Simulation summary

* shorted metal-ferroelectric-metal structure of Pca2_1 Hf$_{0.5}$Zr$_{0.5}$O$_2$(001) with W(110) as top and bottom electrodes, 8 cation planes, ordered alloy, bcc W strained to fit the film, single-domain abrupt model, P vs cubic fluorite, top-interface electrode layer of Mo instead of W, P↓ away from the top: RPBE on r2SCAN+rVV10 geometries (remark: not checked against measurements) E$_⊥$ in the film (normal to the film plane, negative if opposing P) 2.2 MV/cm
* shorted metal-ferroelectric-metal structure of Pca2_1 Hf$_{0.5}$Zr$_{0.5}$O$_2$(111) with Ru(0001) as top and bottom electrodes, N = 6 cation planes, ordered solid solution, hcp Ru coherently strained to the film, abrupt single-domain slab, P measured from cubic Fm-3m fluorite, one monolayer of Al in place of the top electrode's first plane, polarized away from the top interface: r2SCAN+rVV10 (remark: not checked against measurements) E$_⊥$ in the film (normal to the film plane, negative if opposing P) 5.7 MV/cm
* short-circuited TiN(111)/HfO$_2$(001)/TiN(111) capacitor with a polar Pca2_1 film and Ti-terminated electrodes, d = 8 cation planes, B1-phase TiN strained to be commensurate with the film, one domain, abrupt junctions, P referred to the cubic fluorite parent phase: r2SCAN+rVV10 (remark: not checked against measurements) E$_⊥$ in the film (normal to the film plane, negative if opposing P) 0.7 MV/cm
* shorted metal-ferroelectric-metal structure of Pca2_1 Hf$_{0.5}$Zr$_{0.5}$O$_2$(001) with Mo(110) as top and bottom electrodes, 8 cation planes, ordered alloy, bcc Mo strained to fit the film, single-domain abrupt model, P vs cubic fluorite, top-interface electrode layer of Ru instead of Mo, P↓ away from the top: r2SCAN+rVV10 (remark: not checked against measurements) E$_⊥$ in the film (normal to the film plane, negative if opposing P) -2.2 MV/cm